| Compound | System | Theory | Remark | ¹¹⁵In Fermi contact hyperfine coupling [MHz] | A_min(¹¹⁵In) (hyperfine principal value of smallest magnitude) [MHz] | ¹¹⁵In HFCC (intermediate-magnitude principal component) [MHz] | Principal ¹¹⁵In hyperfine coupling constant of greatest magnitude [MHz] |
|---|---|---|---|---|---|---|---|
| a-InGaZnO₄ model prepared by cooling at 270 K/ps | In atom (neighbours O at 2.02, 2.06, 2.12 and 2.13 Å; H at 2.06 Å; nearest metal Zn at 3.27 Å; 2.06 Å from the defect) at an O vacancy holding one H (charge 0; as H on metal; the missing O was bonded to 1 In, 1 Ga and 1 Zn; nearest metals Ga at 1.3 Å, Zn at 2.2 Å, In at 2.3 Å, In at 3.1 Å and Ga at 3.5 Å) | r²SCAN | not checked against measurements; a learned potential made the glass; it may ionize in a larger cell; this method's Ga and In couplings were 30 to 70% too small in two measured radicals; the isotropic part lacks core polarization; this form is never the stable one in HSE06 | 280 | 263 | 265 | 311 |